Simulation summary

Calculations on Ti$_2$Se$_2$STe in P3m1, No. 156 with LDA (VWN) (remark: doubtful: it includes the strain energy of another functional's geometry) yield a ΔE$_{mix}$ vs. P3m1 Ti$_2$Se$_3$Te and P3m1 Ti$_2$S$_3$Te of 2.868 meV atom⁻¹.

Calculations on the CrVAs2 (010) surface in Pmc21 (12.3 Å thick film) with r2SCAN (remark: doubtful: it includes the strain energy of another functional's geometry) yield a γ$_{surf}$ of 2.33 J m-2.

With r2SCAN+rVV10, we obtain for a neutral V$_{\mathrm{Y}}$ center in YCI in C2/m, No. 12 (24-atom cell, chemical potentials of the pure elements) (remark: doubtful: it includes the strain energy of another functional's geometry) a defect formation energy of 4.26 eV.

Calculations on the sodium lithium indium antimonide Na$_2$Li$_4$InSb in R$\bar{3}$m, No. 166 with PBEsol yield a lattice parameter a of 4.808 Å, a unit-cell parameter c of 24.21 Å, a volumetric mass density of 3.190 g/cm3, an average nearest-neighbor distance of 2.935 Å and a shortest interatomic distance of 2.924 Å.